[GW (G0W0 from LDA)] rock salt barium telluride: computed smallest direct gap = 2.902 eV
[GGA-PBE] ordered Ga₀.₇₅Al₀.₂₅P₀.₇₅As₀.₂₅ in Cm, ε_biax = +0.8% in the (001) plane: computed smallest direct gap = 1.388 eV
[PBE+U] ordered Mg₀.₅Zn₀.₅Sc₂Se₄ in F4̄3m: computed smallest direct gap = 0.561 eV
[HSE06@PBE] ordered In₀.₅Al₀.₅N in P3m1, under 15 GPa: computed smallest direct gap = 2.318 eV [experiment: In0.5Al0.5N (alloy, wurtzite, P63mc): optical gap 2.56 eV (film, sputtered on sapphire, degenerate n-type 10^20-10^21 cm-3, Burstein-Moss shifted)]